{"compound": "B5P3As2", "space_group": "R3m", "system": "+3% biaxial strain in the (0001) plane", "method": "r²SCAN", "calculated E_gap [eV]": 1.26}
{"compound": "Fe2PtPdNi2 intermetallic", "space_group": "P2/m", "method": "PBE", "calculated E_gap [eV]": 0.00}